Compound  Case  Functional  Remark  Energy change from the bare film (per O replaced by 2 F, taking up HF and giving off H2O, negative if favorable) [eV]
unsupported 6-cation-layer (100) slab cleaved from ferroelectric o-ZrO₂ (Pca21)  polar axis along c, 2 O per surface replaced by 2 F each, per 26 Å² cell  PBEsol on r2SCAN+rVV10 geometries  not checked against measurements; the bare film is only metastable  -2.001